Cd2ZnS3(010) surface (Pmn21) (12.1 Å thick layer) was studied in PET-OMat-S (machine-learned potential), where its surface energy per unit area equals 0.37 J m⁻².
Within r2SCAN+SOC, Au5Ag2(001) surface (C2/c) (7.5 Å thick layer) (remark: doubtful: it includes the strain energy of another functional's geometry) is found to have a surface energy per unit area of 1.12 J m⁻².